crystal & system & method & remark & harmonic wavenumber [cm-1] \\
\hline
α-cristobalite SiO2(101) with 4.9 single silanols per nm² & band of the O-H stretch of hydrogen-bonded OH bonded to Si (one mode per cell) at the reacting site before the step O-HfCl3* + iPrOH → O-HfCl2(OiPr)* + HCl (earlier: HfCl4 binds at O-H and loses Cl as HCl), 1.6 nm² cell & DFT-PBEsol & such values missed their lab check in r2SCAN+rVV10 & 3441 \\